According to DFT (r2SCAN), glaserite-type K₃ScV₂O₈ has an E_form of -2.8 eV per atom.
At the DFT (r2SCAN) level, triclinic Lu₇ZrNiCuGe₆ in P1̄ shows an E_form of -0.7 eV per atom.
At the DFT (r2SCAN) level, monoclinic Ba₃₂Y₁₅AgO₄₆(O₂)F₁₆ in Cm shows an E_form of -3.4 eV per atom.
According to DFT (r2SCAN), trigonal Pt₂Ag₃F in P3̄m1 has an E_form of -0.4 eV per atom.
According to DFT (r2SCAN), tetragonal BaSc₂RuGe in P4/nmm has an E_form of -0.7 eV per atom.
According to DFT (r2SCAN), orthorhombic Ti₅AlSb₃ in Pnma has an E_form of -0.5 eV per atom.
At the DFT (r2SCAN) level, triclinic AuHf₁₅O₃₂ in P1 shows an E_form of -3.5 eV per atom.
At the DFT (r2SCAN) level, rhombohedral Rb₂ScInSe₄ in R3̄m shows an E_form of -1.4 eV per atom.